Pb6TiO8 (space group P21/c), gap: HSE06, wavelength: 248, period: 100, width: 30, height: 150 | Meep, on r2SCAN with the gap of HSE06 | wire-grid extinction ratio at 248 nm: 49.9 dB | wire-grid transmittance at 248 nm: 41 %
InTaS₂ (space group P6̄m2, #187) | Meep, on r2SCAN | wire-grid extinction ratio at 248 nm: 46.9 dB | wire-grid transmittance at 248 nm: 42 %